When carbon at an interstitial site in beta-Si3N4 (charge 0, spin 1, about Cs symmetry, nucleus: N with 1 C at 1.40 Å, part of the defect and with the most spin) is calculated with HSE06, the ¹⁴N isotropic hyperfine coupling constant is 17.5 MHz, the ¹⁴N anisotropic hyperfine constant b (A∥ = a + 2b) is -20.4 MHz, the ¹⁴N quadrupole coupling constant e²qQ/h is -1.82 MHz, the quadrupolar asymmetry parameter ηQ is 0.24, the spin-up minus spin-down electron count in the atom's Voronoi cell is 1.504 electrons and the local s-channel spin population (PAW-sphere projection) is 0.032 electrons.
We ran r2SCAN on SiGe (F-43m) with In on 3.7% of the Si sites (8.7×10²⁰ cm⁻³) (ordered alloy, periodic array of neutral dopants, at the undoped r2SCAN lattice, no spin-orbit coupling) (remark: not checked against measurements) and found that its valence band edge shift due to doping (lowest split component) is -0.567 eV, its spectral weight of the lowest VBM-derived level is 18 %, its shift of the second-lowest VBM sublevel (doped − undoped) is 0.244 eV and its spectral weight of the second-lowest VBM-derived level is 80 %.
We ran r²SCAN with semicore states on a Ga atom (bonded to 5 O at 1.86 to 2.27 Å) in InGaZnO4 in the amorphous phase (undefected host, quenched structure no. 8) (remark: such values missed their lab check; a learned potential made the glass) and found that its quadrupole interaction constant C_Q of the ⁷¹Ga nucleus is -21.2 MHz.
When the gas-phase dissociative electron attachment e⁻ + Si(vinyl)F → SiF + C2H3⁻ is calculated with ωB97M-V//ωB97X-D3(BJ) (remark: not checked against measurements), the reaction threshold energy from thermochemistry at 0 K is 3.02 eV.
When a parallel bilayer of ZrS2 on H-MoTe2 in AbA BcA stacking (stacking sequence read from the bottom up, capital letters denote anions, lattice-matched by strain) is calculated with rev-vdW-DF2 with spin-orbit coupling (remark: not checked against measurements; rough, as the gap is nearly or fully closed), the VBM at K relative to the vacuum level above is -5.497 eV, the share of the VBM partial charge density in layer 1 from the bottom is 100 %, the share of the VBM partial charge density in layer 2 from the bottom is 0.00 %, the CB edge position (M point) vs. top vacuum level is -5.614 eV, the contribution of layer 1 from the bottom to the conduction band minimum is 3 % and the contribution of layer 2 from the bottom to the conduction band minimum is 97 %.
We ran PBEsol ΔSCF on r²SCAN geometries on an O atom (bonded to 5 Ti at 2.08 to 2.33 Å; 0.1 Å from the defect's centre; in the electrode's outer plane) at an N vacancy (in the electrode's outer plane) in a stack of TiN(001)/m-ZrO2(010)/TiN(001) stack with 5.5 extra O atoms per nm² (remark: atoms' shifts narrowly missed their lab check; one small model of the interface; includes a wider rearrangement of the stack; atoms move off their sites; the oxide's binding energies are probably too high) and found that its O 1s CEBE (zero at EF, scale calibrated to one measured line) is 530.55 eV.
When an H atom (neighbours In at 1.99 Å (which has 5 O), In at 2.08 Å (4 O); nearest O at 2.54 and 2.71 Å) at an O vacancy holding one H (charge +1; as H on metal; the missing O was bonded to 3 In; nearest metals In at 2.1 Å, In at 2.2 Å, In at 2.4 Å, In at 3.1 Å and In at 3.2 Å) in amorphous In-Ga-Zn-O (In:Ga:Zn = 4:2:3) is calculated with LAK on r²SCAN geometries (remark: such values missed their lab check, which had only other elements; a learned potential made the glass), the quadrupolar coupling C_Q(²H) is 0.024 MHz and the ηQ is 0.89.
We ran scalar-relativistic PBE0 on a pair of neutral V and In atoms in vacuum (ΔE = E_pair − ΣE_atom, lowest electronic state identified) (remark: not checked against measurements) and found that its interatomic potential energy U(r) at r = 2 Å is 1.675 eV, its interatomic potential energy U(r) at r = 2.2 Å is -0.131 eV and its interatomic potential energy U(r) at r = 2.4 Å is -0.868 eV.
When the gas-phase protolysis SiH3N(CH3)2 + HCOOH → SiH2(N(CH3)2)(OCHO) + H2 is calculated with r²SCAN-D4//ωB97X-D3(BJ) (remark: the same calculation in ωB97M-V missed its lab check on activation energies), the activation enthalpy at 298 K relative to the separated reactants on the singlet surface is 59.4 kJ mol⁻¹.
When gaseous Rh(acac)(C2H4)2 (acac: acetylacetonato) is calculated with PBE0-D3(BJ), the μ is 1.60 D, the HOMO level is -5.96 eV, the calculated HOMO–LUMO gap is 4.79 eV, the zero point energy is 585.3 kJ mol⁻¹, the absolute entropy at 298 K (standard state) is 488 J/(mol K) and the harmonic ν̃ of the most intense IR band is 1644 cm⁻¹.
We ran DD-PBE0 on a substitutional nitrogen impurity (N_O) in an amorphous oxide of In and Zn in the atomic ratio 1:5 (site: O, original bond lengths: O–Zn 2.00 and 2.11 Å, O–In 2.15 and 2.21 Å) (remark: a learned potential made the glass; not checked against measurements, and a related check on crystals missed; a single hole may be bound too weakly; one site in one model) and found that its effective electron correlation energy (U) is -0.21 eV.
When the aqueous conversion of [MoO2(C4H4O5)(H2O)2] (distorted octahedral, singlet, ligand bound by 1 alcohol O and 1 carboxyl O, protonated at carboxyl O) to [MoO2(C4H5O5)(OH)(H2O)] (octahedral, singlet, ligand bound by 1 alcohol OH and 1 carboxyl O, protonated at carboxyl O and coordinated alcohol O) (balanced by liquid water; ligand, in any protonation state: L-malate) is calculated with PBE0-D3(BJ)/SMD//B3LYP-D4 with no outer waters (remark: not checked against measurements), the ΔG⦵ at 25 °C is -3.7 kJ mol⁻¹.
We ran rev-vdW-DF2//r²SCAN+rVV10 on AlCl3 adsorbed on hydroxylated monoclinic HfO2(-111), with 2.3 terminal OH, 2.3 bridging OH and 2.3 H2O per nm² (coverage 0.76 per nm², intact) (remark: not checked against measurements; a bond of the surface opens) and found that its adsorption energy using one-half the total energy of free Al2Cl6 as the zero is -1.93 eV.
We ran r²SCAN with HSE06 band edges on substitutional calcium in diamond (C) (remark: an unsure finite-size correction; the host's gap may be too narrow) and found that its trap level Et − Ev (+2/+1) is 0.99 eV and its trap depth Ec − Et (+2/+1) is 4.31 eV.
We ran r²SCAN+rVV10 on the reaction O-MoCl4* + iPrOH → O-MoCl3(OiPr)* + HCl (co-reactant's ligand exchange; following O-H* + MoCl5 → O-MoCl4* + HCl; the grafted Mo is bonded to one O of the surface) on low-cristobalite SiO2(101) with 4.9 single silanol groups per square nanometre (surface supercell of 1.63 nm²) and found that its lower bound on the imaginary frequency of the transition state is 124 cm⁻¹.
When triclinic IrTe2 [P-1] (r2SCAN structure, axes a < b < c) is calculated with r²SCAN + Boltzmann transport with a constant mean free path (remark: this method missed its lab check; without dispersion, so weakly bound layers or chains may lie too far apart; the mean Hall coefficient's sign depends on the scattering that is assumed; so anisotropic that a polycrystal's value can lie far from the mean), the direction-averaged initial slope dρ_H/dB of the ordinary Hall resistivity at 295 K (negative if electron-like) is 3.22 ×10⁻¹⁰ m³/C.
We ran r²SCAN-D4//ωB97X-D3(BJ) on the gas-phase dissociative electron attachment e⁻ + CoCp(NH3) → CoCp⁻ + NH3 (remark: not checked against measurements; a structure keeps a stray imaginary mode) and found that its reaction threshold energy from thermochemistry at 0 K is 0.48 eV.
When the aqueous-phase reaction between H2O and Ge(OH)3(OGeF2(OH)) producing GeF2(OH)2 and Ge(OH)4 (undissociated solutes at 1 mol L⁻¹ in pure water, no explicit solvent molecules) is calculated with r²SCAN-D4/SMD//B3LYP-D4 (remark: checked against only a few measurements), the ΔG of reaction (25 °C) is -7.8 kJ mol⁻¹.
We ran HSE06 on Au on Ga's site in zinc-blende GaP [F-43m] (net spin 1 μB at charge -1 and 0 μB at charge -2) (remark: such barriers missed their lab check, and real ones can be far lower) and found that its nonradiative electron capture barrier in the Marcus approximation, charge state -1 before capture is 2.02 eV and its non-radiative hole-capture barrier by Marcus theory, starting from charge state -2 is 1.27 eV.
We ran r²SCAN ΔSCF on a hydroxyl's O at an O vacancy holding two H (charge +2) in amorphous In-Ga-Zn-O (In:Ga:Zn = 4:1:1) (remark: a learned potential made the glass; some sites include a lasting rearrangement of the glass) and found that its 1σ spread of the O 1s core-level binding-energy shift over 4 sites is 0.25 eV.
We ran HSE06 on r²SCAN geometries on a Ga atom (bonded to 5 O; 3.43 Å from the defect) at an O vacancy (charge 0; the missing O was bonded to 3 Ga; nearest metals Ga at 1.3 Å, Ga at 1.8 Å, Ga at 1.9 Å, Ga at 3.2 Å and Ga at 3.4 Å) in amorphous Ga2O3 (remark: such values missed their lab check; a learned potential made the glass; includes a lasting rearrangement of the glass) and found that its quadrupole interaction constant C_Q of the ⁷¹Ga nucleus is -16.0 MHz.
We ran DD-r²SCAN on hafnium at an interstitial site in diamond cubic Si [Fd-3m] (net spin moment: 2 μB for charge +2, 3 μB for charge +1) (remark: the spin is unsure; such values missed their lab check) and found that its vertical luminescence energy for conduction-band electron capture, initial defect charge +2 is 0.78 eV, its optical ionization energy (vertical) for electron detrapping from charge +1 is 0.94 eV, its Eem^vert (h⁺ capture, initial q = +1) is 0.21 eV and its vertical hole photoionization energy of the defect in charge state +2 is 0.37 eV.
We ran transition-state theory on rev-vdW-DF2//r²SCAN+rVV10 on the reaction O-H* + Mo(PhEt)2 → O-Mo(PhEt)(PhEt·H)* (Mo(PhEt)2 = bis(ethylbenzene)molybdenum) at a full inhibitor layer of acetylacetone (enol) (bound by Hacac + OH* → C5H7O2* + H2O; 3.6 per nm²) on amorphous Al2O3 with 7.2 OH/nm² (cell footprint 1.11 nm², gas pressure set to 10 Pa) (remark: not checked against measurements; a higher saddle may lie on the way; crowded by its periodic images; one patch of a glass that a learned potential made; the slab has a lower form; with estimated vibrations) and found that its base-10 logarithm of the unimolecular rate constant from the adsorbed state in s⁻¹ at 250 °C is -33.7.
We ran ωB97M-V//ωB97X-D3(BJ) on the gas-phase dissociation Si(O)HMe → Si(O)H + CH3 (remark: not checked against measurements) and found that its bond cleavage energy at 0 K is 3.63 eV.